First-principles data

crystal  space group  functional  remark  magnetic moment per atom [μ_B/atom]
BaGa4O7  C2/c  DFT-r2SCAN  -  0.00
Cd1 Ga2 Ge1 N4  I-42m, No. 121  DFT-r2SCAN  -  0.00
Al1 Hf1  Fm-3m, No. 225  DFT-r2SCAN  -  0.00
Mg2 Rh5 U1  I4/mmm, No. 139  DFT-r2SCAN  -  0.03
Ag1 Cu4  I4/m, No. 87  DFT-r2SCAN  -  0.00
Bi3 O18 Si6 Y1  P3, No. 143  r²SCANh  -  0.00
Cu2 Ga3 Nd3  Cmcm, No. 63  DFT-r2SCAN  4f moments left out  0.00
P1 Rh3 Y1  I4mm, No. 107  DFT-r2SCAN  -  0.00
BaTa2O6 (barium metatantalate)  P-31m, No. 162  r²SCAN0  -  0.00
As1 Cu32 Ga15 Sc16  Im-3m, No. 229  DFT-r2SCAN  -  0.00
InV3O9  P21/m  DFT-HSE06  -  0.00
W2Ga5  P4/mbm  DFT-r2SCAN  -  0.00
Ge1 N1 Sc3  P4/mbm, No. 127  DFT-r2SCAN  -  0.16
GaTe  I4/mcm  r²SCAN+rVV10  -  0.00
Cr1 O16 Sn7  Immm, No. 71  r²SCANh  -  0.00
Ni3 Sc4 Si1  Pmm2, No. 25  DFT-r2SCAN  -  0.00